[DFT-r2SCAN] WMoO6 (P21) (remark: doubtful): electron band mass = 0.53 m_0
[DFT-PBE] cubic Sr2TiSnO6 (Fm-3m, No. 225), uniaxial strain ∥ [110]: +3%: hole eff. mass (directional harmonic avg.) = 1.112 m_0
[rVV10] trigonal Ge2VBiS5 (P3m1, No. 156), at 3 GPa: highest spin moment of any atom = 1.785 Bohr magnetons
[DFT-PBEsol] trigonal MgZnO2 (P3m1, No. 156), uniaxial strain ∥ [11-20]: +3%: cell volume per atom = 11.9 Å^3/atom
[rigid-ion Morse (force field)] trigonal CoZnO2 (P3m1, No. 156), biaxial ε_∥ = +0.75%, (0001) plane (remark: not the ground state): strain energy E_s = 0.656 meV per atom, average in-plane stress (tensile positive) = 1.177 GPa
[DFT-PBEsol] wurtzite CdS, biaxial ε_∥ = +2.4%, (11-20) plane (remark: doubtful): average ε_∞ = 6.373, orientationally averaged refractive index in the long-wavelength limit = 2.524; vs measured: unstrained CdS (P63mc): refractive index 2.5 (average index); unstrained CdS (hexagonal, P63mc): electronic permittivity 5.3 (298 K)
[CHGNet 0.3.0 (machine-learned potential)] hexagonal LiMg (P-6m2, No. 187): cell volume per atom = 21.2 Å^3/atom
[DFT-PBE] tetragonal MgZnF4 (P-421m, No. 113), (001) biaxial strain, ε_∥ = +3%, ε_⊥ = 0: mean NN distance = 2.045 angstrom, minimum distance from F to its nearest neighbors = 2.036 angstrom, longest center-to-vertex distance in the F coordination polyhedron = 2.129 angstrom
[PBEsol0] rhombohedral Al2AsSb (R3m, No. 160), biaxial ε_∥ = -1.5%, (0001) plane: computed lowest direct band-gap energy E_dir = 1.893 eV
[PBE+U] orthorhombic Gd2IrRh4B4 (Fmmm, No. 69): highest spin moment of any atom = 6.950 Bohr magnetons
[PET-OMat-S (machine-learned potential)] hexagonal HfRuN2 (P-6m2, No. 187) (remark: without LO-TO splitting): highest-frequency Γ mode without LO–TO splitting = 494 cm⁻¹
[HSE06@PBE] rhombohedral MgCdSn2O6 (R3, No. 146), uniaxial strain ∥ [0001]: +4.5%: computed VBM–CBM gap = 3.31 eV
[DFT-PBEsol] TaGe2 (I4/mmm), at 3 GPa: near-Fermi-level density of states (DOS, window half-width ≈ 0.2 eV) = 0.268 states/eV per atom, average electron speed at the Fermi level = 7.961 10⁵ m/s
[PET-OMAD-S (machine-learned potential)] GaAl (Cmmm): ΔH_f = 0.02 eV atom⁻¹
[PET-MAD-S 1.6 (machine-learned potential)] hexagonal La2HfN2S2 (P-6m2, No. 187): c11 = 181.3 GPa, c12 = 99.20 GPa, c13 = 38.86 GPa, c33 = 280.6 GPa, c44 = -30.99 GPa
[DFT-r2SCAN] tetragonal Mg2CdZnO4 (P4mm, No. 99): lowest Γ-point phonon frequency excluding acoustic modes (imaginary reported as negative) = 96.40 cm⁻¹
[DFT-PBE] rhombohedral InAlGa2O6 (R3, No. 146), uniaxial strain ∥ [1-100]: +1%: unit-cell parameter a = 5.163 angstrom, unit-cell parameter c = 13.79 angstrom, crystal density = 5.940 g/cm³, mean NN distance = 1.956 angstrom, minimum distance from In to its nearest neighbors = 2.107 angstrom, longest center-to-vertex distance in the In coordination polyhedron = 2.303 angstrom
[DFT-PBEsol] hexagonal NbMo2ReS8 (P-6m2, No. 187), biaxial ε_∥ = +1.6%, (0001) plane: magnetic moment = 0.03 μB per atom
[SevenNet-0 (machine-learned potential)] Sr2Zr2O3Se3 (Pmmm): lowest Γ-point phonon frequency excluding acoustic modes (imaginary reported as negative) = -372.5 cm⁻¹
[DFT (LDA)] tetragonal FeCo2Ni (P4/mmm, No. 123): magnetic moment = 1.52 μB per atom
[GW (G₀W₀@PBE)] trigonal InYAl2N4 (P3m1, No. 156): computed lowest direct band-gap energy E_dir = 2.300 eV
[DFT-PBE] monoclinic CuIn2Al3O8 (Cm, No. 8), (001) biaxial strain, ε_∥ = +1.6%, ε_⊥ = 0 (remark: doubtful): near-Fermi-level density of states (DOS, window half-width ≈ 0.4 eV) = 0.111 states/eV per atom, spin polarization near the Fermi level = -24.71 %
[DFT-r2SCAN] Cs2MoNaF6 (Fm-3m): ν_H = 0.279, polycrystalline longitudinal sound velocity = 3.842 km s⁻¹, transverse sound velocity v_t of the polycrystalline aggregate = 2.128 km s⁻¹, Debye temperature from elastic wave velocities = 273.3 K
[DFT-PBEsol] tetragonal Sr2PbTiO6 (P4mm, No. 99), +1% [100] uniaxial strain, lateral dimensions fixed: hole eff. mass (directional harmonic avg.) = 1.458 m_0